First-principles data

crystal, space group, system, theory, remark, mean electron mass [electron masses]
triclinic Ag3AuCd2O8, "P-1, triclinic", -2.4% biaxial strain in the (010) plane, r2SCAN, doubtful, 2.76
β-V2O5, P21/m, -, rev-vdW-DF2, doubtful, 1.03